A two-dimensional (2D) nanosheet of ordered Sb2Se0.5Te2.5 (P2/m, No. 10) (number of layers: 1) was studied in r²SCAN+D3(BJ), where its E_form equals -0.1 eV per atom.
Within SG4, Bi2Te2Se (P21/m) (remark: doubtful: it includes the strain energy of another functional's geometry) is found to have an E_form of -0.2 eV per atom. Experiment gives Bi2Te2Se (R-3m) a formation enthalpy of -112 kJ/mol.
Within r²SCAN+D3(BJ), a two-dimensional (2D) nanosheet of sodium hexachloropalladate (R-3, No. 148) (number of layers: 1) is found to have an E_form of -1.2 eV per atom.
Co3AlMo2Ti6 (Cmmm, No. 65) was studied in r2SCAN, where its E_form equals -0.3 eV per atom.
Within rSCAN, AgMgP (F-43m, No. 216) (remark: doubtful: it includes the strain energy of another functional's geometry) is found to have an E_form of -0.4 eV per atom.
Within r²SCAN+rVV10, Y3AsS2 (Immm, No. 71) is found to have an E_form of -2.2 eV per atom.
Within WC, ordered MgHf0.75Zr0.25RhGa (P-43m, No. 215) (remark: doubtful: it includes the strain energy of another functional's geometry) is found to have an E_form of -0.5 eV per atom.
Within r²SCAN+SOC, TaW3Mo4Ru4Pt4 (Immm) (remark: doubtful: it includes the strain energy of another functional's geometry) is found to have an E_form of -0.2 eV per atom.
Within PET-OMAD-S (machine-learned potential), ordered CuTa0.5Nb1.5Sb3 (Fmm2, No. 42) is found to have an E_form of -0.2 eV per atom.
Within PBEsol, RaN2 (C2/c, No. 15) is found to have an E_form of -0.5 eV per atom.
Within r2SCAN, WSiGe (P3212) is found to have an E_form of 0.0 eV per atom.
Within HSE06, BeSiAs2 (Pmn21, No. 31) is found to have an E_form of -0.2 eV per atom.